At the r2SCAN+rVV10//rev-vdW-DF2 level, the elementary step CH3CH2OH* + O* → CH3CH2O* + OH* on Ru(0001) (remark: the same calculation in rev-vdW-DF2 missed its lab check) shows an activation barrier with respect to the separately adsorbed reactants of 0.52 eV.
According to rev-vdW-DF2, the elementary step CH3N(CH)CH2* + O* → CH3N(CH)CH* + OH* on Mo(110) (remark: this method missed its lab check) has an activation barrier with respect to the separately adsorbed reactants of 1.41 eV.
At the rev-vdW-DF2 level, the elementary step WBr5* + Al* → WBr4* + AlBr* on W(110) (remark: this method missed its lab check; the saddle has no imaginary mode on a rigid slab; close to its periodic image, so may depend on the cell's size; a lower minimum lies just before the saddle; further bonds break past the saddle; the top lies below the separated reactants or products) shows an activation barrier with respect to the separately adsorbed reactants of -0.18 eV.
At the optB88-vdW//rev-vdW-DF2 level, the surface reaction Al(CH3)3(ads) + TaI5(ads) → Al(CH3)3I(ads) + TaI4(ads) on Al-terminated Al3Ta(110) (remark: the same calculation in rev-vdW-DF2 missed its lab check; only an estimate, as no saddle converged; further bonds break past the saddle) shows an activation barrier with respect to the separately adsorbed reactants of 0.41 eV.
According to RPBE//rev-vdW-DF2, the reaction Ta(N(CH3)2)2* + H* → Ta(N(CH3)2)* + HN(CH3)2* on N-terminated ε-TaN(10-11) (remark: the saddle is only one stage's, and another may be higher; DFT didn't follow the whole path) has an activation barrier with respect to the separately adsorbed reactants of 2.27 eV.
At the rev-vdW-DF2 level, the NH3(a) + I(a) → NH2(a) + HI(a) reaction on the Si-terminated (10-11) slab of hexagonal MoSi2 (remark: this method missed its lab check; the surface itself rearranges) shows an activation barrier with respect to the separately adsorbed reactants of 1.55 eV.
At the r2SCAN+rVV10//rev-vdW-DF2 level, the reaction Rh(MeCp)(chd)* + O* → Rh(cyclo[CH2CHCHCHCHCH])(MeCp)* + OH* on Rh(111) (chd: 1,3-cyclohexadiene) (remark: the same calculation in rev-vdW-DF2 missed its lab check; the slab's lower magnetic state isn't used) shows an activation barrier with respect to the separately adsorbed reactants of 1.33 eV.
At the rev-vdW-DF2 level, the elementary step CHNC(CH3)NC* + O* → CNC(CH3)NC* + OH* on Ni(111) (remark: this method missed its lab check) shows an activation barrier with respect to the separately adsorbed reactants of 1.06 eV.
According to rev-vdW-DF2, the reaction Ir(cod)(Cp)* + O* → Ir(Cp)* + cyclo[CH(O)CH2CH2CHCHCH2CH2CH]* on Ir(211) (cod: 1,5-cyclooctadiene) (remark: this method missed its lab check; a much lower path may exist; only an estimate, as no saddle converged) has an activation barrier with respect to the separately adsorbed reactants of 5.31 eV.
At the RPBE//rev-vdW-DF2 level, the reaction of adsorbed H2O with adsorbed O to give 2 adsorbed OH on Pt(111) (remark: the top lies below the separated reactants or products) shows an activation barrier with respect to the separately adsorbed reactants of 0.40 eV.
According to RPBE//rev-vdW-DF2, the elementary step CH3CH* + O* → CH3C* + OH* on Cu(111) has an activation barrier with respect to the separately adsorbed reactants of 0.92 eV.
At the RPBE//rev-vdW-DF2 level, the Langmuir–Hinshelwood step H2* + Br* → HBr* + H* on Al-terminated Al3Ti(110) (remark: DFT didn't follow the whole path) shows an activation barrier with respect to the separately adsorbed reactants of 1.47 eV.
According to RPBE//rev-vdW-DF2, Al(C2H5)3F* + RhF5* → Al(C2H5)2F* + Rh(C2H5)F5* on RhAl(110) (Al/Rh termination) (remark: a bond is so stretched that an adsorbate may be little more than its pieces; the barrier may be far too high, as the path may not begin at the reactant's lowest pose; the path may not begin at the reactant's pose; only an estimate, as no saddle converged; a reactant or product has no intact minimum) has an activation barrier with respect to the separately adsorbed reactants of 1.73 eV.
At the RPBE//rev-vdW-DF2 level, the step from cyclo[C(CHCH2)CHCHCHCH]* and O* (initial state) to cyclo[C(CHCH)CHCHCHCH]* and OH* (final state) on the Co(0001) facet shows an activation barrier with respect to the separately adsorbed reactants of 1.10 eV.
At the rev-vdW-DF2 level, the formation of SiH3SiH2SiH2* and HBr* from Si3H8* and Br* on the Si-terminated (021) surface of C49-TiSi2 (lattice constants a < c < b) (remark: this method missed its lab check; an adsorbate has partly split) shows an activation barrier with respect to the separately adsorbed reactants of 1.33 eV.
At the r2SCAN+rVV10//rev-vdW-DF2 level, the reaction Ni(iPr-amd)* + H* → Ni* + HiPr-amd* on Si-terminated NiSi2(111) (HiPr-amd: N,N'-diisopropylacetamidine, iPr-amd: N,N'-diisopropylacetamidinate) (remark: the same calculation in rev-vdW-DF2 missed its lab check; a much lower path may exist) shows an activation barrier with respect to the separately adsorbed reactants of 1.76 eV.